silver(I) tellurite (Ag2TeO3) (P21/c) was studied in r²SCAN, where its formation energy equals -0.64 eV per atom.
Ga12TiY3 (P4/mmm) was studied in r²SCAN, where its formation energy equals -0.48 eV per atom.
Within r²SCAN+rVV10, AuMnSe2 (Ibam) is found to have a formation energy of -0.43 eV per atom.
Within r²SCAN+rVV10, BiBr6CsSn (P312) is found to have a formation energy of -1.08 eV per atom.
Within r²SCAN, Y4NpN5 (I4/m) is found to have a formation energy of -1.89 eV per atom.
Within r²SCAN+rVV10, C14H17NO3S (P21) is found to have a formation energy of -0.25 eV per atom.
Within r²SCAN+rVV10, Cl6IrLiTl2 (P-3m1) is found to have a formation energy of -1.25 eV per atom.
Ag5Ca6Si (Cmmm) was studied in r²SCAN, where its formation energy equals -0.32 eV per atom.
Within r²SCAN, WFePt2 (P4/mmm) is found to have a formation energy of -0.28 eV per atom.
Within r²SCAN+rVV10, CuITh (P-3m1) is found to have a formation energy of -0.73 eV per atom.
Within r²SCAN+rVV10, C12H14O4S3 (P-1) is found to have a formation energy of -0.24 eV per atom.
Within r²SCAN+U, Fe2NiO9Sr3 (P-3m1) is found to have a formation energy of -2.08 eV per atom.
Au2CsH6K3 (P-3m1) was studied in r²SCAN, where its formation energy equals -0.25 eV per atom.
Cu5Ge2Te7 (C2) was studied in r²SCAN+rVV10, where its formation energy equals -0.11 eV per atom.
CrNb4Ru3 (P4/mmm) was studied in r²SCAN, where its formation energy equals -0.19 eV per atom.
F6MgMnTl2 (Fm-3m) was studied in r²SCAN+U, where its formation energy equals -2.83 eV per atom.
Within r²SCAN+U+rVV10, Br4FeKNa (P21) is found to have a formation energy of -1.40 eV per atom.
Rh2TiZr3 (P4mm) was studied in r²SCAN, where its formation energy equals -0.58 eV per atom.
Within r²SCAN, IrSbS (P21/c) is found to have a formation energy of -0.56 eV per atom.
MnSnSr (P4/nmm) was studied in r²SCAN, where its formation energy equals -0.54 eV per atom.
Cl6MnRbSe (P1) was studied in r²SCAN+U+rVV10, where its formation energy equals -1.11 eV per atom.
Within r²SCAN+rVV10, BiCl6Na3 (R-3) is found to have a formation energy of -1.76 eV per atom.
BaCs2NpO5 (Immm) was studied in r²SCAN, where its formation energy equals -2.72 eV per atom.
Within r²SCAN, Au4Ga2Na (P21/c) is found to have a formation energy of -0.30 eV per atom.